DFT results

tetragonal NaZn2GaTe4 (I-42m) was studied in DD-RSH-CAM with spin-orbit coupling, where its theoretical energy by which the lowest direct gap exceeds the band gap with the DD-RSH-CAM functional equals 0.00 eV.